First-principles data

r2SCAN meta-GGA run on Ca2Cl7Na3 [Cmc21], (100) face finished: surface energy σ = 0.19 J/m²
r2SCAN meta-GGA run on CoPd2 [Immm], (013) face finished: surface energy σ = 1.49 J/m²
r2SCAN meta-GGA run on Ti4WIr3 [Im-3m], (211) surface finished: surface energy σ = 2.61 J/m²
r2SCAN meta-GGA run on DyFe10V2 [Immm], (101) face finished: surface energy σ = 2.27 J/m²